Computed values

1. a-SiO2 (4.1 OH/nm²), reaction Ru(tmm)(CO)3 → Ru(tmm)(CO)2* + CO (Ru(tmm)(CO)3 = tricarbonyl(trimethylenemethane)ruthenium) at a full inhibitor layer of phenol (bound by phenol + OH* → C6H5O* + H2O; 4.1 per nm²), less one molecule per cell,, surface cell area 1.45 nm²: optB88-vdW//r2SCAN+rVV10 (remark: not checked against measurements; a product has no bond to the surface, and might desorb; one patch of a glass that a learned potential made; the slab has a lower form) reaction energy to the adsorbed products, relative to the separated reactants 1.31 eV, ΔE, separated reactants → separated products 1.71 eV
2. clean TiN(100) surface, reaction Ir(acac)3 → IrC5H7O2* + C5H7O2* + C5H7O2* (in which further bonds part too; Ir(acac)3 = tris(acetylacetonato)iridium), surface cell area 1.78 nm²: r2SCAN+rVV10 (remark: not checked against measurements; other bonds change too) energy of the adsorbed products relative to the separated reactants, with surface annealing -5.56 eV